Simulation summary

r²SCAN+rVV10 run on t-Hf₀.₅Zr₀.₅O₂ (P42/nmc), -1% biaxial strain relative to the polar phase's (111) plane, lowest-energy orientation for this phase, one Hf₁₆Zr₁₆O₆₄ SQS cell finished: volume per cation site = 33.10 Å³, mean in-plane stress (positive if tensile) = -2.0 GPa
r²SCAN+rVV10 run on tetragonal (P42/nmc) ZrO2 with La on 12.5% of the cation sites and compensating vacancies on 3.12% of the O sites, clamped to the polar phase's (111) plane at 0% biaxial strain, in its own lowest orientation, one quasi-random Zr28La4O62 cell (remark: the tetragonal cell is distorted, and is tetragonal only on average) finished: volume per cation site = 34.87 Å³, mean in-plane stress (positive if tensile) = 1.3 GPa